DFT results

* beta-silicon nitride, Sc_Si, total spin moment of 1 μB in the 0 charge state and 0 μB in the -1 charge state: r2SCAN (remark: such values missed their lab check) effective mode energy in charge state 0, one-dimensional 0/-1 configuration coordinate 42 meV, E(q = -1, Req of q = 0) − E(q = -1, Req of q = -1) 0.53 eV, Huang–Rhys S of the final charge state -1 after a vertical transition at the geometry of charge state 0 6.4, effective mode energy in charge state -1, one-dimensional 0/-1 configuration coordinate 67 meV, FWHM at 0 K of the luminescence from electron capture by a centre of charge 0 0.58 eV
* Cu_2 adsorbed on the (2×1) O/W(110) surface with 0.50 ML O in triply coordinated sites, most favorable adsorption geometry found, cluster unreacted with the surface: PBEsol (remark: the same calculation in r2SCAN+rVV10 missed its lab check) energy per atom to break the cluster up completely into isolated adatoms on the surface 0.17 eV, binding energy of one atom to the rest of the adsorbed cluster, relative to an isolated adatom (positive if bound) 0.35 eV, E_form per atom (vs. bulk metal) 0.72 eV, Eb = (E_slab + n E_atom − E_cluster/slab)/n 3.36 eV
* low-density a-InGaZnO4 (ρ = 5.24 g/cm³), O atom (bonded to 2 In and 2 Zn; 2.89 Å from the defect) at interstitial H (charge -1; as H on metal; nearest metals Zn at 1.8 Å, In at 1.9 Å, Zn at 2.7 Å, Ga at 2.7 Å and In at 2.8 Å): r2SCAN (remark: not checked against measurements; a learned potential made the glass; usually not the lowest form at this charge; includes a lasting rearrangement of the glass; without the cell's charged background, about 0.2 eV higher per unit of positive charge; with the core hole its sign may differ) O 1s binding energy shift in the initial-state approximation, relative to the O mean in the pristine film 0.26 eV, O 1s binding energy shift without final-state effects, relative to the same atom in the absence of the defect -0.07 eV
* the reaction acac* + O* → CH3C(O)CC(CH3)O* + OH* on Ir(211), acac: acetylacetonate: rev-vdW-DF2 (remark: this method missed its lab check; a much lower path may exist) Ea relative to separately adsorbed reactants 1.92 eV
* amorphous In-Ga oxide (In:Ga = 2:1), Ga atom (bonded to 5 O at 1.87 to 1.96 Å), defect-free, quenched sample 1: HSE06 on r²SCAN geometries (remark: such values missed their lab check; a learned potential made the glass) ⁷¹Ga QCC (C_Q) 12.4 MHz
* WCl6 on α-quartz SiO2(0001) with 9.7 geminal silanols per nm², undissociated, 0.70 molecules/nm²: rev-vdW-DF2//r²SCAN+rVV10 (remark: the same calculation in r2SCAN+rVV10 missed its lab check) Ead (negative values indicate attraction to the surface) -0.35 eV
* the reaction Ru(CO)5* → Ru(CO)4* + CO* on Ru(0001) precovered with 10.1 H per nm², 1.59 nm² cell: rev-vdW-DF2 (remark: the search may have missed a lower arrangement of the layer) breaking Ru-O bond distance at the TS 2.88 Å, magnitude of the TS imaginary frequency with the slab atoms held fixed 92 cm^-1, transition-state net Bader charge of the adsorbate -0.92 e
* clean AlN(10-10) slab, C atom (bonded to H and 2 C; C-C 1.38 to 1.39 Å; one of 2 alike) of intact adsorbed pyridine, 1.08 nm⁻² coverage: r²SCAN ΔSCF on r²SCAN+rVV10 geometries (remark: not checked against measurements) initial-state part of the C 1s shift (relative to C bonded to H and 2 C in gaseous pyridine, 1.39 and 1.39 Å from its heavy neighbours) 1.50 eV
* freestanding (001)-oriented monoclinic ZrO2 (P21/c) thin film with a thickness of 2 cation layers, adsorbate-free: r²SCAN+rVV10 (remark: not checked against measurements; it may have no barrier to the lower form; only metastable) CN_eff (cation layer 1 from the surface, two-face average) 4.8
* Mo(110) with an adatom, reaction Mo* + 3 Hacac(g) → Mo(acac)3(g) + 1.5 H2(g) at the added Mo atom (originally bonded to 4 Mo), 1.75 nm² cell: r²SCAN+rVV10 (remark: not checked against measurements) overall ΔE per removed atom -1.86 eV
* aqueous complexation reaction [Fe(H2O)6]³⁺ + C5H8NO2⁻ = [Fe(C5H9NO2)(OH)(H2O)4]²⁺ + H2O, ligand, in any protonation state: L-prolinate: PBE0-D3(BJ)/SMD//B3LYP-D4 with no outer waters (remark: the same calculation in ωB97M-V/SMD missed its lab check; the method's mean absolute error on like measurements is 8.8 log units) lg K for complex formation at 25 °C 26.9
* cleavage of adsorbed cyclo[CH(SiI3)CHCHCHCH] into adsorbed cyclopentadienyl and adsorbed SiI3 on the Si-terminated TaSi2(10-12) surface: optB88-vdW//rev-vdW-DF2 (remark: not checked against measurements) ΔEr (each adsorbed species calculated separately) -0.62 eV
* acetic acid adsorbed on fluorinated monoclinic HfO2(001), with 7.6 bridging F per nm², undissociated, 0.95 molecules/nm²: RPA+rSE@PBEsol//r²SCAN+rVV10 (remark: not checked against measurements; one of several forms of this termination; the surface is metastable, as it has a lower form) Ead (negative values indicate attraction to the surface) -1.64 eV
* P21/c-phase HfO2 with 6.25% of cation sites Gd, 3.12% of cation sites Ti and 1.56% of O sites vacant to compensate charge, stress-free, Hf29Gd2TiO63 SQS supercell, one configuration: PBEsol (remark: not checked against measurements) ⟨ε∞⟩ 4.94
* an extra Al atom in amorphous TaB2, relaxed from the largest voids, mean over sites: RPBE on r²SCAN geometries (remark: not checked against measurements; a learned potential made the glass; the glass settled further at some sites) solution energy relative to bulk Al 0.51 eV
* cubic In3AlAs4 (P-43m), Cr_In, ordered alloy, elemental reference states for all atomic chemical potentials: rev-vdW-DF2 with HSE06 band edges (remark: not checked against measurements) formation energy for EF in the middle of the band gap 1.29 eV, equilibrium charge state for a mid-gap Fermi level 1 e